Simulation summary

PBEsol on HSE06 geometries gives a pair made of a Hf atom occupying a La lattice site and a Hf atom occupying a La lattice site in hexagonal lanthana (charge -1, spin 1/2, about C1 symmetry, nucleus: La with 7 O at 2.29 to 2.66 Å, 6.62 Å from the atom with the most spin) (remark: this charge is never the stable one; the cell is far too small for this state; the isotropic part lacks core polarization) an isotropic ¹³⁹La hyperfine coupling a of 25.3 MHz and an axial ¹³⁹La hyperfine coupling b (A∥ = a + 2b) of -0.39 MHz.